At the r²SCAN level, orthorhombic Ca$_4$SiGeO$_8$ [Cmmm] (remark: doubtful) shows a hole mass (harmonic mean over directions) of 1.317 m_e.
According to DFT-LDA, tetragonal VPt$_3$Zn$_2$ [P4/mmm] has a density of states within about 0.2 eV of the Fermi level of 0.519 states/eV per atom.
At the r²SCAN level, the (100) face of tetragonal Pd$_4$Au$_3$Sn [I4/mmm] (4.2 Å film) shows a mean distance to the nearest neighbour of 2.710 Å, a distance between the film's outermost nuclei of 2.733 Å and a shortest distance between two atoms of 2.671 Å.
According to GGA-PBEsol, Fe substituting for Ru (Fe$_{Ru}$) (4-fold site) in hexagonal MgRu$_6$As$_4$ [P-6m2] (1 in 18) has a density of states within about 0.4 eV of the Fermi level of 0.693 states/eV per atom.
At the SCAN0 level, tetragonal Cs$_2$MoOBr$_5$ [I4mm] shows a computed widest gap near the Fermi level of 3.702 eV, a computed gap between filled and empty levels of 3.702 eV and a largest spin moment on one atom of 0.940 μB.
At the MS-PBEl level, the (100) face of orthorhombic MgCdS$_2$ [Pna2$_1$] (7.1 Å film) (remark: doubtful: it includes the strain energy of another functional's geometry) shows a surface energy of 0.40 J/m².
At the HSE level, orthorhombic Fe$_5$Ir [Cmmm] shows a computed band gap of 0.00 eV.
According to HSE, Cd substituting for Ga (Cd$_{Ga}$) (site 2 of 2) in tetragonal In$_2$Ga$_3$AlAs$_6$ [P-4m2] (1 in 6) (remark: doubtful: it includes the strain energy of another functional's geometry) has a substitution energy of 1.33 eV.
At the HSE level, a neutral Pd vacancy (V$_{Pd}$) (12-fold site) in tetragonal Pd$_5$HgP [P4/mmm] (28-atom cell) shows a density of states within about 0.4 eV of the Fermi level of 0.282 states/eV per atom.
At the r²SCAN level, Au4AgZn2Al [R-3m] shows a lattice constant a of 4.489 Å and a lattice constant c of 22.34 Å.
At the SCAN+rVV10 level, neutral Sb on the Zr site (Sb$_{Zr}$) (8-fold site) in hexagonal Zr$_5$Sb$_3$ [P6$_3$/mcm] (48-atom cell) shows a density of states within about 0.4 eV of the Fermi level of 0.770 states/eV per atom.
At the GGA-PBEsol level, the (010) face of monoclinic GaAlSSe$_2$ [Cc] (17.2 Å film) shows a computed smallest direct gap of 1.971 eV.
At the DFT-LDA level, the (110) face of tetragonal CoCu$_3$Al [I4mm] (5.6 Å film) shows a net magnetic moment of 0.31 μB per atom.
According to GGA-PBEsol, the (100) face of tetragonal LaAg$_2$Al$_2$ [P4/nmm] (8.8 Å film) has a surface energy of 1.22 J/m².
According to DFT-LDA, hexagonal Y$_3$MnAl$_3$Ge$_2$ [P-62m] has a formation energy of -0.69 eV per atom.
At the r²SCAN level, Ni substituting for Pt (14-fold site) in Mg4Pt3 [R-3m] (1 in 12) shows a lattice constant a of 4.445 Å, a lattice constant c of 21.20 Å, a mean distance from the doped site to its 14 nearest neighbours of 2.872 Å and a change in volume per atom of -0.636 %.